First-principles data

CuAl (P-6m2), -0.75% uniaxial strain along [0001] | DFT-PBE | calculated energy gap: 0.00 eV [measured: unstrained CuAl (C2/m): band gap 0 eV (metallic, no gap)]